First-principles data

r²SCAN gives CrU2N2 (I4/mmm) an E<sub>f</sub> of -1.08 eV atom⁻¹.